gas-phase dissociation SnMe3Br → SnMe2Br + CH3 | CCSD(T)//ωB97X-D3(BJ) (remark: not checked against measurements) | bond dissociation energy at 0 K 2.96 eV